AlH adsorbed on Al/Rh-terminated RhAl(110) by optB88-vdW//rev-vdW-DF2 (remark: the same calculation in rev-vdW-DF2 missed its lab check) -> formation energy relative to Al(s) and H2(g) -1.12 eV
gas-phase DEA channel SiCl3(NCO) + e⁻ → SiCl3⁻ + NCO by PBE0-D3(BJ)//ωB97X-D3(BJ) (remark: not checked against measurements) -> minimum energy thermochemically required for the reaction at 0 K 2.15 eV
SrAg2Ge2 in I4/mmm, relaxed using the r2SCAN functional by PBEsol + Boltzmann transport with a constant mean free path (remark: the same calculation in r2SCAN missed its lab check; a component's sign depends on the scattering that is assumed) -> weak-field ordinary Hall coefficient at 295 K with the magnetic field along the a axis 0.715 ×10⁻¹⁰ m³/C, 295 K low-field ordinary Hall coefficient (B along c, electrons negative, holes positive) -0.593 ×10⁻¹⁰ m³/C, ordinary RH at 295 K (low-field limit, directional average, negative if electron-like) 0.279 ×10⁻¹⁰ m³/C
amorphous In-Ga-Zn oxide (In:Ga:Zn = 4:2:3), O atom (bonded to 3 In and 1 Zn; 3.62 Å from the defect) at an O vacancy (charge +2; the missing O was bonded to 3 In and 1 Ga; nearest metals In at 2.0 Å, In at 2.4 Å, In at 2.7 Å, Ga at 2.9 Å and In at 3.2 Å) by r²SCAN (remark: not checked against measurements; a learned potential made the glass; without the cell's charged background, about 0.2 eV higher per unit of positive charge; with the core hole its sign may differ) -> ΔEB(O 1s, initial state) with respect to the pristine-film O average 0.26 eV, O 1s binding energy shift in the initial-state approximation, relative to the same atom without the defect 0.06 eV
adsorbate-free Cu (111) facet, surface Cu atom (bonded to 9 Cu, and to Br of the adsorbate; level with the adsorbate-free surface's top heavy atom; one of 5 alike) beside reacted SiBr4 (split into Br3Si (on Cu) and Br (on Cu)), surface coverage 1.14 nm⁻² by r²SCAN on r²SCAN+rVV10 geometries (remark: other products may be lower) -> ground-state Bader charge of Cu 0.10 e, final-state Bader charge of Cu, including the core-hole charge 0.59 e, spread of the Cu 2p3/2 initial-state shifts across like atoms (highest minus lowest) 0.14 eV
gaseous SbMe2(NCO), name: (isocyanato)dimethylantimony by PBE0-D3(BJ)//ωB97X-D3(BJ) (remark: not checked against measurements) -> VIE 8.85 eV, adiabatic ionisation energy 8.45 eV, adiabatic electron affinity 0.52 eV, vertical detachment energy of the anion 2.03 eV
dissociation of FeF3 into FeF2 and F in the gas phase by CCSD(T)//ωB97X-D3(BJ) (remark: not checked against measurements) -> D_0 3.74 eV
a 6-atom Ni cluster on a free monolayer of MoS2, with one top S in 16 missing, unreacted with the surface by rev-vdW-DF2 (remark: the same calculation in r2SCAN+rVV10 missed its lab check; the flat form isn't level) -> energy of the heaped or upright form less the flat-lying form -0.28 eV
aqueous-phase [Fe(NH2OH)2(H2O)4]3+, octahedral, sextet, ligand bound by 2 O on N, protonated at amine N ×2; ligand, in any protonation state: hydroxylamine by B3LYP-D4/C-PCM with 12 explicit outer waters -> mean bond length from Fe to the ligand's O on N 1.959 Å, ⟨r(Fe–OH2)⟩ 2.091 Å, nHB donated to outer-shell waters 12, number of hydrogen bonds donated to the solute by outer-shell water molecules 3
initially bare anatase TiO2(101), after replacing 1.7 O per nm² by S, simulation cell with a 1.16 nm² cross-section parallel to the surface by HSE06//r²SCAN+rVV10 -> change in vacuum level on surface modification, aligned to the potential in the slab interior 0.35 eV
Co in P63/mmc, cleavage through a sheet of interstitial H in the (0001) plane, 19.12 H atoms/nm² (1 per primitive in-plane cell), charge-neutral supercell, cleaved between atomic layers 1.98 Å apart by GGA-PBEsol -> decohesion energy for complete rigid separation 3.681 J/m^2
NH2/NH-terminated amorphous Si3N4 (4.3 NH2/nm², 4.3 NH/nm²), reaction [CH3O3S]* + Mo(CO)6 → [CH3O3S]Mo(CO)5* + CO at a full inhibitor layer of methanesulfonic acid (bound by MeSO3H + NH2* → CH3SO3* + NH3; 3.4 per nm²), less one molecule per cell,, 1.16 nm² supercell, gas pressure 10 Pa by transition-state theory on rev-vdW-DF2//r²SCAN+rVV10 (remark: not checked against measurements; its edge-sharing tetrahedra may be unusually reactive; one patch of a glass that a learned potential made; the slab has a lower form; with estimated vibrations) -> Arrhenius parameter Ea for the rate constant from the adsorbed state at 250 °C 1.64 eV, decadic logarithm of the rate coefficient in s⁻¹ for reaction out of the adsorbed state at 250 °C -3.0, common logarithm of the rate coefficient for the reverse process (per second) at 250 °C 10.2, log10 of the reaction probability per impingement at T = 250 °C -14.9
gas-phase ion-pair formation e⁻ + GeMe3(NH2) → GeMe3⁺ + NH2⁻ + e⁻ by CCSD(T)//ωB97X-D3(BJ) (remark: not checked against measurements) -> minimum energy thermochemically required for the reaction at 0 K 9.45 eV
amorphous InGaZnO4 quenched at 3 K/ps, O atom (neighbours Ga at 1.79 Å (which has 3 O), In at 2.08 Å (6 O), Zn at 2.30 Å (5 O); 3.08 Å from the defect) at an O vacancy (charge +1; the missing O was bonded to 2 In, 1 Ga and 1 Zn; nearest metals Ga at 1.6 Å, Zn at 2.0 Å, In at 2.1 Å, In at 2.5 Å and Zn at 3.3 Å) by LAK on r²SCAN geometries (remark: not checked against measurements; a learned potential made the glass; this form is never the stable one in HSE06) -> contact hyperfine parameter for O-17 -13.5 MHz, ¹⁷O hyperfine tensor eigenvalue closest to zero 0.2 MHz, intermediate-magnitude principal value of the ¹⁷O hyperfine tensor -0.3 MHz, ¹⁷O hyperfine coupling Azz (largest-magnitude principal value) -40.5 MHz
In-Ga-Zn oxide (amorphous, 1:3:2 metal atomic ratio), O atom (bonded to 2 Ga and 1 Zn at 1.80 to 1.96 Å), melt-quench model no. 5, without defects by r²SCAN (remark: such values missed their lab check; a learned potential made the glass) -> C_Q(¹⁷O) 5.46 MHz, EFG asymmetry parameter η 0.47
α-cristobalite SiO2(101) surface with 4.9 single silanols/nm², etch step (*O)3ZrF + HF(g) → (*O)2ZrF2···*OH (HF adding across the Zr-O back bond; Zr in place of the reacting Si atom), computational cell spanning 1.63 nm² in the surface plane by transition-state theory on HSE06-D3(BJ)//r²SCAN+rVV10 with a ωB97M-V cluster correction (remark: r2SCAN+rVV10 missed its lab check on barriers; a lower adsorbed state, with the proton already passed, may exist; a lower path may exist) -> log10 of the rate constant in s⁻¹ for passage from the adsorbed state through the TS at 25 °C 5.2, log10 of the rate constant in s⁻¹ for passage from the adsorbed state through the TS at 250 °C 8.6, log10 of the rate constant in s⁻¹ for passage from the adsorbed state through the TS at 600 °C 10.4
3-layer MoSe2 with AbA BcB AbA stacking, site order: bottom to top, uppercase = anion by optB86b-vdW (remark: not checked against measurements) -> V_2 − V_1 (mean electrostatic potential at each layer's atoms, layers numbered from the bottom) -39.2 mV, V_3 − V_2 (mean electrostatic potential at each layer's atoms, layers numbered from the bottom) 39.2 mV
substitutional S on the Sc site at the Al3Sc(111)/Ti(0001) coincidence interface, 0.87 nm² of interface per solute atom, supercell with 1:4 surface cells, rotation angle 0°, in-plane strains in Ti of -1.6% and -1.6% by GGA-PBEsol (remark: not checked against measurements; an idealized interface, with no sites tried inside the Ti) -> min E_seg vs. substitutional solute in bulk Al3Sc (E_seg < 0: segregation favored) -2.56 eV
gas-phase reaction YBr3 → YBr2 + Br by a collision-limit estimate on CCSD(T)//PBE0-D3(BJ) (remark: not checked against measurements) -> log10 of an upper bound on the high-pressure rate constant in s⁻¹ at 200 °C -32.8, log10 of an upper bound on the high-pressure rate constant in s⁻¹ at 300 °C -24.1, log10 of an upper bound on the high-pressure rate constant in s⁻¹ at 400 °C -17.9
NO(ads) → N(ads) + O(ads) on δ-Ni2Si(100) (Ni-terminated, cell axes b < a < c) by r²SCAN+rVV10//rev-vdW-DF2 (remark: the same calculation in rev-vdW-DF2 missed its lab check) -> activation barrier relative to the adsorbed reactant 0.96 eV
wz-AlN with O impurities on 6.25% of anion lattice sites, compensated by vacancies on 2.08% of cation lattice sites, (0001)-oriented layer strained 0% along both in-plane axes, Al47N45O3 cell by r²SCAN (remark: not checked against measurements) -> static dielectric constant perpendicular to c at fixed strain 7.57, ε33^S (static) 9.23
Al2O3/4H-SiC(0001), model's 56 O atoms bonded to three Al in the amorphous Al2O3 in a stack by PBEsol on HSE06 geometries (remark: atoms' shifts narrowly missed their lab check; one small model of the interface) -> mean O 1s chemical shift (initial state) from the average binding energy in the bulk-like region of the amorphous Al2O3 0.04 eV, min ΔEB(O 1s, initial state) relative to the amorphous Al2O3 interior mean -1.39 eV, maximum initial-state O 1s XPS chemical shift, measured from the mean peak position inside the amorphous Al2O3 1.33 eV
gas-phase reaction SnH3(NH2) → SnH2(NH2) + H by PBE0-D3(BJ) -> d_reactant(Sn-H), leaving ligand 1.718 Å, total Wiberg-Mayer bond order to the leaving ligand 0.90, relaxed bond stiffness (inverse compliance) of the bond being cleaved 211 N/m, Bader charge of the leaving ligand in the reactant -0.36 e, electronic dissociation energy to unrelaxed fragments 307 kJ/mol
extra potassium atom in fluorosilicate glass (SiOF) with F content of 7%, q = +1 e, averaged over the simulation cells by HSE06 on r²SCAN geometries (remark: not checked against measurements; the glass is a bond-switching model) -> activation barrier for moving 10 Å from the ground-state site 1.04 eV
gas-phase reaction Lu(NMe2)3 → Lu(NMe2)2 + NMe2 by PBE0-D3(BJ) (remark: not checked against measurements) -> bond strength as the dissociation enthalpy at T = 298 K 318.2 kJ/mol, entropy of reaction at 298 K and 1 bar 186 J/(mol K)
free pair of neutral titanium and platinum atoms, lowest unrestricted SCF solution located by scalar-relativistic r²SCAN -> N↑ − N↓ at 1.3 Å separation 2, N↑ − N↓ at 1.4 Å separation 2, N↑ − N↓ at 1.5 Å separation 2, N↑ − N↓ at 1.6 Å separation 2, N↑ − N↓ at 1.8 Å separation 2, N↑ − N↓ at 2 Å separation 2
the gas-phase reaction AsH2(CF3) → AsH2 + CF3 by r²SCAN-D4//PBE0-D3(BJ) -> bond strength as the dissociation enthalpy at T = 298 K 246.8 kJ/mol
MoSi2 in I4/mmm, C11b, [100](010) shear, all other σij = 0 by RPBE (remark: not checked against measurements; in r2SCAN an instability sets in before the peak) -> engineering shear strain γ at the ideal shear strength 28 %
a-InZnO (In:Zn = 1:3), O atom (neighbours In at 2.13 Å (which has 6 O), In at 2.15 Å (6 O), In at 2.16 Å (6 O), Zn at 2.28 Å (3 O); 3.62 Å from the defect) at an O vacancy (charge 0; the missing O was bonded to 1 In and 3 Zn; nearest metals Zn at 1.7 Å, Zn at 1.9 Å, In at 2.2 Å, Zn at 2.4 Å and Zn at 3.1 Å), 1 eV broadening, energies calibrated against the measured ZnO peak by r²SCAN with half a core hole (remark: such values missed their lab check; a learned potential made the glass; it may ionize in a larger cell) -> O K-edge onset energy (σ = 0.25 Mb) 531.22 eV, O K-edge XAS centroid (528–548 eV) 538.25 eV, O K-edge NEXAFS peak position (1st of 3) 533.9 eV, photon energy of O K-edge absorption peak 2 of 3 537.8 eV, O K-edge absorption peak energy (3rd of 3 peaks) 539.6 eV
ordered Hf0.5Zr0.5O2 in Pc, O_i defect, polar orthorhombic phase, Hf and Zr in alternate (001) planes, charge -1, spin 1/2, about C1 symmetry, nucleus: Hf with 7 O at 2.06 to 2.22 Å, 2.07 Å from the atom with the most spin by DD-PBE0 on HSE06 geometries (remark: this charge is never the stable one; the isotropic part lacks core polarization) -> isotropic component of the ¹⁷⁷Hf hyperfine tensor -10.6 MHz, dipolar ¹⁷⁷Hf hyperfine coupling constant T (A∥ = a_iso + 2T) -0.42 MHz
free pair of neutral fluorine and yttrium atoms, lowest potential curve found, separated-atom asymptote set to zero by scalar-relativistic MP2 (remark: not checked against measurements) -> E_int at R = 0.15 Å 11525.7 eV, E_int at R = 0.2 Å 6776.4 eV, E_int at R = 0.25 Å 4280.3 eV, E_int at R = 0.3 Å 2806.8 eV, E_int at R = 0.35 Å 1909.2 eV, E_int at R = 0.4 Å 1346.0 eV
Ca3Ag2Al7 in R-3m, relaxed using the r2SCAN functional by HSE06 -> Fermi velocity averaged over the Fermi surface 8.27 ×10⁵ m/s